[a learned potential, quasi-harmonic to first order, on a structure that the potential relaxed and DFT didn't] orthorhombic TaWB₂ [Amm2]: αc (300 K, MLIP) = 4.8 ppm/°C
[a learned potential, quasi-harmonic to first order, on a structure that the potential relaxed and DFT didn't] Heusler ScAu₂Al: αc (300 K, MLIP) = 15.8 ppm/°C
[a learned potential, quasi-harmonic to first order, on a structure that the potential relaxed and DFT didn't] tetragonal SrCoGe₃ [I4mm]: αc (300 K, MLIP) = 10.0 ppm/°C